Compound, Symmetry, Theory, Result
tetragonal Zr2VAu, "P4/mmm, #123", r²SCAN, V NQCC (absolute value) 4.41 MHz; highest-frequency V NQR line 0.944 MHz
monoclinic Ti2TaW2Mo4, "C2/m, #12", r²SCAN, Ta NQCC (absolute value) 229 MHz; highest-frequency Ta NQR line 47.6 MHz; EFG tensor eigenvalue Vzz for W 6.66 ×10²¹ V/m²; EFG asymmetry (W) 0.33
orthorhombic Na2(IO3)(OH), "Pmn21, #31", r²SCAN, H NQCC (absolute value) 0.306 MHz; highest-frequency H NQR line 0.233 MHz; EFG tensor eigenvalue Vzz for I -52.4 ×10²¹ V/m²; EFG asymmetry (I) 0.03; I NQCC (absolute value) 871 MHz; highest-frequency I NQR line 261 MHz
monoclinic CsK2PuBr6, "P21/c, #14", r²SCAN+U, K NQCC (absolute value) 1.81 MHz; highest-frequency K NQR line 1.01 MHz
monoclinic Pd8Zn2In, "C2/m, #12", r²SCAN, In NQCC (absolute value) 80.4 MHz; highest-frequency In NQR line 13.0 MHz
trigonal La2Ni4InGa, "P-3m1, #164", r²SCAN, In NQCC (absolute value) 374 MHz; highest-frequency In NQR line 62.3 MHz; EFG tensor eigenvalue Vzz for Ga 11.2 ×10²¹ V/m²; EFG asymmetry (Ga) 0.00; Ga NQCC (absolute value) 46.3 MHz; highest-frequency Ga NQR line 23.2 MHz
Ba2AcSbO6, R-3, r²SCAN, O NQCC (absolute value) 3.84 MHz; highest-frequency O NQR line 1.14 MHz
Ba2Mn(AsO4)2, P-1, r²SCAN+U, Mn NQCC (absolute value) 99.7 MHz; highest-frequency Mn NQR line 29.7 MHz; EFG tensor eigenvalue Vzz for As -4.46 ×10²¹ V/m²; EFG asymmetry (As) 0.83; As NQCC (absolute value) 33.5 MHz; highest-frequency As NQR line 18.6 MHz
monoclinic LiVO(CO3), "P21/c, #14", r²SCAN+U, V NQCC (absolute value) 9.22 MHz; highest-frequency V NQR line 1.94 MHz; EFG tensor eigenvalue Vzz for C 2.89 ×10²¹ V/m²; EFG asymmetry (C) 0.57
orthorhombic SrCa2Ga3, "Cmmm, #65", r²SCAN, Ca NQCC (absolute value) 0.325 MHz; highest-frequency Ca NQR line 0.070 MHz
rhombohedral Ba2Zn15In2, "R-3m, #166", r²SCAN, In NQCC (absolute value) 108 MHz; highest-frequency In NQR line 18.0 MHz
pyrochlore lanthanum dititanate, "Fd-3m, #227", r²SCAN, Ti NQCC (absolute value) 11.6 MHz; highest-frequency Ti NQR line 2.49 MHz